Computed values

Mg and Mo co-doped wurtzite GaN (6.25% and 2.08% of cation sites, respectively) (relaxed lattice parameters and positions (zero stress), one Ga44Mg3MoN48 SQS, no configurational averaging) was studied in DFT (LDA) (remark: not checked against measurements), where its lattice constant a equals 3.170 Å and its lattice constant c equals 5.149 Å. Within PBEsol on HSE06 geometries, the model's only Si atom bonded to two Si, one H and one O in the Si in a stack of SiO2 film on the Si(001) substrate in model 3 (remark: atoms' shifts narrowly missed their lab check; one small model of the interface; the frozen core made Si's shifts 12% too large in test molecules) is found to have an initial-state Si 2p binding-energy shift (relative to the mean line inside the Si) of 0.23 eV. Within scalar-relativistic ωB97M-V, a neutral Zn atom interacting with a second neutral Zn atom in vacuum (unrestricted formalism, lowest electronic state obtained) (remark: unlike r2SCAN's) is found to have a net number of unpaired spins (0.45 Å apart) of 0.00, a net number of unpaired spins (0.5 Å apart) of 0.00 and a net number of unpaired spins (1.4 Å apart) of 0.00. The reaction Zr-O + NH3 → Zr-NH2 + H-O of one molecule with one Zr-O bond in amorphous-phase ZrO2 (before the molecule arrives at one representative 2.04 Å Zr–O bond, attacked Zr coordinated by 6 O, leaving O by 3 Zr at 106° and 142° to that bond) was studied in r2SCAN+rVV10 (remark: a learned potential made the glass), where its Bader charge of the attacked Zr equals 2.65 e and its Bader charge of the leaving O equals -1.31 e.